Calculated properties

| Formula | Case | Method | Remark | Band shift due to the defect at cation plane 1, relative to E_F [eV] | Band shift due to the defect at cation plane 2, relative to E_F [eV] | Band shift due to the defect at cation plane 3, relative to E_F [eV] | Band shift due to the defect at cation plane 4, relative to E_F [eV] | Band shift due to the defect at cation plane 5, relative to E_F [eV] | Band shift due to the defect at cation plane 6, relative to E_F [eV] |
|---|---|---|---|---|---|---|---|---|---|
| orthorhombic (Pca2_1) Hf0.5Zr0.5O2(001) ferroelectric capacitor with Ta(110) electrodes at zero bias | 8 cation planes thick, ordered alloy, bcc Ta strained to fit the film, abrupt single-domain model, polarization counted from cubic fluorite, polarized from bottom to top, with one O moved from the film's outermost layer into the electrode at the top interface, one per 79 Å², neutral cell, planes counted from the interface that the polarization points away from | r2SCAN+rVV10 | not checked against measurements | -0.02 | -0.03 | -0.04 | -0.06 | -0.06 | -0.07 |